Computed values

Compound	Symmetry	Case	Functional	Remark	Density of states within about 0.4 eV of the Fermi level [states/eV per atom]
V₃Mo₈	C2/m	-	HSE06	-	0.432
Pd4Zn2SnGe	P4/mmm	neutral Pd vacancy, 32-atom cell	PBEsol	-	0.379
D022 TaAl₃	-	substitutional platinum on the aluminum site (site 2 of 2), 1/27 substitution	optB86b-vdW	-	0.279
Zr₂Pt₃NiSi₄	P-4m2	neutral platinum-site vacancy (5-fold site), 40-atom host supercell	r²SCAN+rVV10	-	0.414
body-centered cubic Ta	-	substitutional barium, 1/32 substitution	r2SCAN	-	1.151
ScPd₅Si	P4/mmm	-	HSE06	-	0.151
MgYRh	P31m	-	r²SCAN-L	-	0.557
Sr2Pd3ZnSi4	P-4m2	As substituting for Si (site 2 of 3), 5% As	PBEsol	-	0.409
Ta₄FeRh	P4/mcc	-	r2SCAN	-	0.884
In₃Te₄	R-3m	substitutional scandium on the indium site (site 1 of 2), Sc doping level: 8.33%	rVV10	-	0.351
Ca₂In₅Ga	I4/mmm	-	HSE06	-	0.433
Ca₂IrSn₈	P4/mmm	substitutional strontium on the calcium site, 1/8 substitution	optB88-vdW	-	0.404
lautite (CuAsS)	-	substitutional tin on the arsenic site, 1/16 substitution	HSE12s	-	0.108
Si₆CGe₅	Pm	neutral carbon interstitial, 24-atom host supercell	r²SCAN+SOC	doubtful: the average over energy may be far from the value at the Fermi level itself, and can even change the other way	0.085
BaRhPt₂Ga₄	R-3m	neutral platinum-site vacancy, 32-atom host supercell	r2SCAN	-	0.384
Y₆ZrO₁₂	R-3	-	HISS	-	0.594